DFT results

A neutral O interstitial in Ba3SbO6 (R-3) (30-atom cell) was studied in DFT-HSE06, where its N(E) within ~0.4 eV of E<sub>F</sub> equals 0.410 states/eV per atom.